DFT results

When LaYAl (I4mm) is calculated with DFT-r2SCAN, the imaginary part of the dielectric constant due to interband transitions at 3 eV is 12 and the imaginary part of the dielectric constant due to interband transitions at 5 eV is 5.9.
We ran r²SCAN+rVV10 on HgSnPo (P4/nmm) and found that its imaginary part of the dielectric constant due to interband transitions at 0.5 eV is 7.3, its imaginary part of the dielectric constant due to interband transitions at 0.75 eV is 23, its imaginary part of the dielectric constant due to interband transitions at 1 eV is 55, its imaginary part of the dielectric constant due to interband transitions at 1.25 eV is 84, its imaginary part of the dielectric constant due to interband transitions at 1.5 eV is 44 and its imaginary part of the dielectric constant due to interband transitions at 2 eV is 31.
We ran DFT-r2SCAN on CaCu6Sn6 (Immm) and found that its imaginary part of the dielectric constant due to interband transitions at 0.5 eV is 136, its imaginary part of the dielectric constant due to interband transitions at 0.75 eV is 74, its imaginary part of the dielectric constant due to interband transitions at 1 eV is 52, its imaginary part of the dielectric constant due to interband transitions at 1.25 eV is 49, its imaginary part of the dielectric constant due to interband transitions at 1.5 eV is 40 and its imaginary part of the dielectric constant due to interband transitions at 2 eV is 28.
When intermetallic MgTaRhIr (F-43m, No. 216) is calculated with DFT-r2SCAN, the imaginary part of the dielectric constant due to interband transitions at 3 eV is 17 and the imaginary part of the dielectric constant due to interband transitions at 5 eV is 13.
We ran DFT-r2SCAN on intermetallic Ba₂Pt₄In₃Bi (P-4m2, No. 115) and found that its imaginary part of the dielectric constant due to interband transitions at 0.5 eV is 69, its imaginary part of the dielectric constant due to interband transitions at 0.75 eV is 40, its imaginary part of the dielectric constant due to interband transitions at 1 eV is 39, its imaginary part of the dielectric constant due to interband transitions at 1.25 eV is 38, its imaginary part of the dielectric constant due to interband transitions at 1.5 eV is 26 and its imaginary part of the dielectric constant due to interband transitions at 2 eV is 11.
We ran DFT-r2SCAN on intermetallic RhCu₂Zn₄ (Cmmm, No. 65) and found that its imaginary part of the dielectric constant due to interband transitions at 0.5 eV is 76, its imaginary part of the dielectric constant due to interband transitions at 0.75 eV is 82, its imaginary part of the dielectric constant due to interband transitions at 1 eV is 46, its imaginary part of the dielectric constant due to interband transitions at 1.25 eV is 34, its imaginary part of the dielectric constant due to interband transitions at 1.5 eV is 26 and its imaginary part of the dielectric constant due to interband transitions at 2 eV is 16.
When intermetallic In₂SnBi₃ (P2₁/m, No. 11) is calculated with r²SCAN+rVV10, the imaginary part of the dielectric constant due to interband transitions at 3 eV is 7.2 and the imaginary part of the dielectric constant due to interband transitions at 5 eV is 2.7.
We ran DFT-r2SCAN on intermetallic Mg₈IrPd₂ (Immm, No. 71) and found that its imaginary part of the dielectric constant due to interband transitions at 3 eV is 9.4 and its imaginary part of the dielectric constant due to interband transitions at 5 eV is 3.6.
When GeSc₄Se₂Te (P2/m, No. 10) is calculated with DFT-r2SCAN, the imaginary part of the dielectric constant due to interband transitions at 3 eV is 7.0 and the imaginary part of the dielectric constant due to interband transitions at 5 eV is 8.3.
When intermetallic Sr₂Ir₃InGa₄ (P-4m2, No. 115) is calculated with DFT-r2SCAN, the imaginary part of the dielectric constant due to interband transitions at 3 eV is 9.9 and the imaginary part of the dielectric constant due to interband transitions at 5 eV is 5.2.
We ran DFT-r2SCAN on the yttrium ruthenium indium silicide Y₃RuIn₃Si₂ (P-62m, No. 189) and found that its imaginary part of the dielectric constant due to interband transitions at 3 eV is 22 and its imaginary part of the dielectric constant due to interband transitions at 5 eV is 8.9.
We ran DFT-r2SCAN on GdPt4In (F-43m) and found that its imaginary part of the dielectric constant due to interband transitions at 3 eV is 15 and its imaginary part of the dielectric constant due to interband transitions at 5 eV is 8.9.
When Pd4Te3Se2 (C2/m) is calculated with DFT-r2SCAN, the imaginary part of the dielectric constant due to interband transitions at 3 eV is 6.9 and the imaginary part of the dielectric constant due to interband transitions at 5 eV is 5.6.
When intermetallic HfVRu₂ (Fm-3m, No. 225) is calculated with DFT-r2SCAN, the imaginary part of the dielectric constant due to interband transitions at 3 eV is 25 and the imaginary part of the dielectric constant due to interband transitions at 5 eV is 12.
When the titanium tantalum nitride Ti₃TaN₄ (Pm-3m, No. 221) is calculated with DFT-r2SCAN, the imaginary part of the dielectric constant due to interband transitions at 0.5 eV is 35, the imaginary part of the dielectric constant due to interband transitions at 0.75 eV is 11, the imaginary part of the dielectric constant due to interband transitions at 1 eV is 6.0, the imaginary part of the dielectric constant due to interband transitions at 1.25 eV is 4.6, the imaginary part of the dielectric constant due to interband transitions at 1.5 eV is 3.8 and the imaginary part of the dielectric constant due to interband transitions at 2 eV is 1.6.
When intermetallic SrYZn₄ (P6/mmm, No. 191) is calculated with DFT-r2SCAN, the imaginary part of the dielectric constant due to interband transitions at 0.5 eV is 27, the imaginary part of the dielectric constant due to interband transitions at 0.75 eV is 31, the imaginary part of the dielectric constant due to interband transitions at 1 eV is 27, the imaginary part of the dielectric constant due to interband transitions at 1.25 eV is 20, the imaginary part of the dielectric constant due to interband transitions at 1.5 eV is 23 and the imaginary part of the dielectric constant due to interband transitions at 2 eV is 12.
When intermetallic VWMo (C2/m, No. 12) is calculated with DFT-r2SCAN, the imaginary part of the dielectric constant due to interband transitions at 3 eV is 20 and the imaginary part of the dielectric constant due to interband transitions at 5 eV is 22.
When CaAu4Sn5 (Immm) is calculated with DFT-r2SCAN, the imaginary part of the dielectric constant due to interband transitions at 0.5 eV is 86, the imaginary part of the dielectric constant due to interband transitions at 0.75 eV is 49, the imaginary part of the dielectric constant due to interband transitions at 1 eV is 43, the imaginary part of the dielectric constant due to interband transitions at 1.25 eV is 28, the imaginary part of the dielectric constant due to interband transitions at 1.5 eV is 25 and the imaginary part of the dielectric constant due to interband transitions at 2 eV is 19.
We ran DFT-r2SCAN on intermetallic Zr₄Ni₃Ir (Pmm2, No. 25) and found that its imaginary part of the dielectric constant due to interband transitions at 3 eV is 17 and its imaginary part of the dielectric constant due to interband transitions at 5 eV is 11.
When ordered YNi₂As₀.₅P₁.₅ (P-4m2, No. 115) is calculated with DFT-r2SCAN, the imaginary part of the dielectric constant due to interband transitions at 3 eV is 13 and the imaginary part of the dielectric constant due to interband transitions at 5 eV is 9.9.
We ran DFT-r2SCAN on LaY2Si4 (Immm) and found that its imaginary part of the dielectric constant due to interband transitions at 0.5 eV is 48, its imaginary part of the dielectric constant due to interband transitions at 0.75 eV is 30, its imaginary part of the dielectric constant due to interband transitions at 1 eV is 24, its imaginary part of the dielectric constant due to interband transitions at 1.25 eV is 27, its imaginary part of the dielectric constant due to interband transitions at 1.5 eV is 27 and its imaginary part of the dielectric constant due to interband transitions at 2 eV is 16.
We ran DFT-r2SCAN on the nickel gallium germanide Ni₂GaGe₂ (Pmmn, No. 59) and found that its imaginary part of the dielectric constant due to interband transitions at 3 eV is 11 and its imaginary part of the dielectric constant due to interband transitions at 5 eV is 14.
When intermetallic Ba₃LaZn₄ (P4/mmm, No. 123) is calculated with DFT-r2SCAN, the imaginary part of the dielectric constant due to interband transitions at 3 eV is 5.1 and the imaginary part of the dielectric constant due to interband transitions at 5 eV is 3.4.
We ran DFT-r2SCAN on intermetallic Ti₅TaSn₂ (P-4m2, No. 115) and found that its imaginary part of the dielectric constant due to interband transitions at 3 eV is 14 and its imaginary part of the dielectric constant due to interband transitions at 5 eV is 7.3.
We ran DFT-r2SCAN on the nickel aluminum silicide Ni₄AlSi₂ (P2₁/m, No. 11) and found that its imaginary part of the dielectric constant due to interband transitions at 3 eV is 10 and its imaginary part of the dielectric constant due to interband transitions at 5 eV is 10.
When the calcium copper silicide Ca₂Cu₃Si (P6₃/mmc, No. 194) is calculated with DFT-r2SCAN, the imaginary part of the dielectric constant due to interband transitions at 0.5 eV is 32, the imaginary part of the dielectric constant due to interband transitions at 0.75 eV is 29, the imaginary part of the dielectric constant due to interband transitions at 1 eV is 51, the imaginary part of the dielectric constant due to interband transitions at 1.25 eV is 24, the imaginary part of the dielectric constant due to interband transitions at 1.5 eV is 25 and the imaginary part of the dielectric constant due to interband transitions at 2 eV is 13.
When FeRuRh2 (P4/mmm) is calculated with DFT-r2SCAN, the imaginary part of the dielectric constant due to interband transitions at 3 eV is 19 and the imaginary part of the dielectric constant due to interband transitions at 5 eV is 5.1.
When intermetallic Y₃Ni₂Al₇ (R-3m, No. 166) is calculated with DFT-r2SCAN, the imaginary part of the dielectric constant due to interband transitions at 0.5 eV is 57, the imaginary part of the dielectric constant due to interband transitions at 0.75 eV is 28, the imaginary part of the dielectric constant due to interband transitions at 1 eV is 20, the imaginary part of the dielectric constant due to interband transitions at 1.25 eV is 18, the imaginary part of the dielectric constant due to interband transitions at 1.5 eV is 18 and the imaginary part of the dielectric constant due to interband transitions at 2 eV is 22.
When Ti2PtCu (I4/mmm) is calculated with DFT-r2SCAN, the imaginary part of the dielectric constant due to interband transitions at 3 eV is 13 and the imaginary part of the dielectric constant due to interband transitions at 5 eV is 10.
We ran DFT-r2SCAN on Sc6RhIn5 (Cmmm) and found that its imaginary part of the dielectric constant due to interband transitions at 3 eV is 15 and its imaginary part of the dielectric constant due to interband transitions at 5 eV is 10.
When intermetallic Ca₃Pd₂Ag (Cmmm, No. 65) is calculated with DFT-r2SCAN, the imaginary part of the dielectric constant due to interband transitions at 0.5 eV is 26, the imaginary part of the dielectric constant due to interband transitions at 0.75 eV is 29, the imaginary part of the dielectric constant due to interband transitions at 1 eV is 38, the imaginary part of the dielectric constant due to interband transitions at 1.25 eV is 41, the imaginary part of the dielectric constant due to interband transitions at 1.5 eV is 20 and the imaginary part of the dielectric constant due to interband transitions at 2 eV is 6.0.
We ran DFT-r2SCAN on intermetallic BaPtCuIn₅ (Imm2, No. 44) and found that its imaginary part of the dielectric constant due to interband transitions at 3 eV is 11 and its imaginary part of the dielectric constant due to interband transitions at 5 eV is 5.0.